DFT results

Calculations on In on the Ge site (InGe) (site 1 of 4) in Ni₆PtGe₄ [#156] (site fraction 1/12) with DFT (PBEsol) yield a density of states within about 0.4 eV of the Fermi energy of 0.568 states/eV per atom.
With r²SCAN0, we obtain for wurtzite-stannite Cu₂HgGeS₄ a theoretical VBM–CBM gap of 2.08 eV. Experimentally, Cu2HgGeS4 (Pmn21) has a band gap of 1.6 eV (high-temperature orthorhombic).